Calculations on chalcopyrite AgGaS2 (space group I-42d) with an optimally tuned hybrid (PBE-based, with a spin-orbit correction) yield a calculated excess of the least direct gap over the band gap, by the optimally tuned hybrid of 0.00 eV.
Calculations on an interstitial He atom in La8Ge5Bi (space group I-4) with DFT-r2SCAN yield a binding energy of one added He atom of -0.95 eV, a volume that one added He atom takes up of 5.3 Å³ and a change of the cell's net moment with one He atom added of 0.88 μB.
With r2SCAN+rVV10, we obtain for LuCuO2 (space group R-3m) an elongation of the equilibrium shape of 1.43, a flatness of the equilibrium shape of 1, a share of the equilibrium shape on its main form of face of 78 %, a mean surface energy of the equilibrium shape of 1.127 J/m², a formation energy of a 5 nm particle of -2.460 eV per atom and a sphericity of the equilibrium shape of 0.86.
With DFT-HSE06, we obtain for strontium monofluorophosphate (SrPO3F) (space group P21/c) a volume of 13.9 Å³/atom.
With DFT-HSE06, we obtain for Ag4BeGe2S7 (space group Cc) an energy of formation of -0.42 eV/atom.
With DFT-r2SCAN, we obtain for BST 50/50 (BaSrTi2O6) (space group P4/mmm) an energy of formation of -3.43 eV/atom.
Calculations on a (001) slab of YSbSe3 (space group Pnma) with r2SCAN+rVV10 yield a semilocal ionisation energy of 5.54 eV and a semilocal electron affinity of 4.59 eV.
With GLLB-SC, we obtain for mullite-type Bi2Ga4O9 a calculated excess of the least direct gap over the band gap in GLLB-SC of 0.04 eV.
With DFT-r2SCAN, we obtain for a (311) slab of Ti5Al2Sn (space group Fmmm) a work function of 3.60 eV.
In the lab, CeO2 (Fm-3m) shows a formation enthalpy of -1082.8 kJ/mol (298 K). With DFT-r2SCAN, we obtain for fluorite ceric oxide an energy of formation of -3.72 eV/atom.
With PBE0, we obtain for LiBa4CaSi8B4O28 (space group Cm) (remark: the magnetic order is undecided) a largest atomic moment of 0.52 μB and a magnetisation of 0.02 T.
Calculations on a (100) slab of MgBe2Te3 (space group Cmc21) with r2SCAN+rVV10 yield an ionization energy of 5.95 eV.